DFT results

regular Si-Si bond with added 2 H near the interface of nitrided SiO2 on Si(001), 1.2 Å deep in Si, measured from interface 1 | TASK (remark: one site in one model; shallow levels aren't counted) | stable charge across the gap of Si: 0.00 e